Computed values

a Ta vacancy in a stack of amorphous SiO2 between TaN(001) electrodes with 4.0 more O per nm² (in the electrode's outer plane at interface 1, at a site bonded to 5 N + 1 O, 8.0×10¹³ per cm²) was studied in DFT (r2SCAN) (remark: one site in one model; includes another atom's leaving its site; not checked against measurements), where its formation energy at the electrode's Fermi level (against bcc Ta) equals -0.07 eV.
Within hybrid DFT (HSE06), C substituting for O in amorphous Al$_{2}$O$_{3}$ sandwiched between Ru(0001) electrodes (in a-Al$_{2}$O$_{3}$, 8.7 Å from the outermost atomic plane of the electrode at interface 1, coordinated by 3 Al, 10.5×10¹³ cm⁻²) (remark: one site in one model; the defect moves or rebonds away from this site; includes another atom's leaving its site; includes a wider rearrangement of the stack; includes a false magnetism of the electrode; far spins add noise; not checked against measurements) is found to have a ΔE$_{form}$ (Fermi level of the electrode, bulk graphite and O$_{2}$ molecule references) of 6.97 eV.